Simulation summary

cubic Ba8CaB6N12 [Pm-3m, No. 221]
functional: DFT-r2SCAN
heat of formation: -1.24 eV/atom

triclinic C18H15F3O2S2 [P-1, No. 2]
functional: r2SCAN+rVV10
average partial charge on carbon by Bader partitioning: 0.14 e
average partial charge on hydrogen by Bader partitioning: 0.11 e
average partial charge on oxygen by Bader partitioning: -1.21 e
average partial charge on sulfur by Bader partitioning: 0.11 e
average partial charge on fluorine by Bader partitioning: -0.68 e

rhombohedral Sr3SF3 [R-3, No. 148]
functional: DFT-r2SCAN
heat of formation: -3.37 eV/atom

monoclinic Li2TbSbSe4 [P2/m, No. 10]
functional: DFT-r2SCAN
remark: 4f levels left out
E_above_hull: 12 meV atom⁻¹
calculated density: 5.43 g cm⁻³
spin-orbit-corrected formation energy per atom: -1.321 eV/atom

orthorhombic La6Ni2Al [Immm, No. 71]
functional: DFT-r2SCAN
La–Ni nearest-neighbor distance: 2.58 angstrom
Ni–Al nearest-neighbor distance: 2.87 angstrom
La–Al nearest-neighbor distance: 3.15 angstrom

tetragonal TmRh2Ge2 [I4/mmm, No. 139]
functional: DFT-r2SCAN
hyperbolic window width: 0.00 eV
mean imaginary part of the interband dielectric function from 800 to 2500 nm: 31

Sc4GeS2 [Cmcm]
functional: DFT-r2SCAN
S quadrupolar coupling magnitude: 2.22 MHz
maximum sulfur nuclear quadrupole resonance (NQR) frequency: 1.21 MHz

tetragonal HfNiCuSi2 [I-4m2, No. 119]
functional: DFT-r2SCAN
resistivity × MFP, worst axis: 16.9 ×10⁻¹⁶ Ω m²